Computed values

- amorphous-phase InGaZnO<sub>4</sub>, In atom (with a share of the trapped electrons; neighbours O at 2.09, 2.19, 2.24, 2.42 and 2.45 Å; nearest metal Zn at 2.76 Å; 4.7 Å from the defect) at interstitial H (charge -1; as a hydroxyl; nearest metals Zn at 2.4 Å, Ga at 2.5 Å, Ga at 2.7 Å, Zn at 2.9 Å and Zn at 2.9 Å): r²SCAN (remark: such values missed their lab check, which had only other elements; a learned potential made the glass; it may ionize in a larger cell; metals trap two of the electrons, and in HSE06 such forms are almost never as stable as charge +1; the sign means little, as η is near 1) ¹¹⁵In C_Q 126 MHz, quadrupole asymmetry parameter η 0.97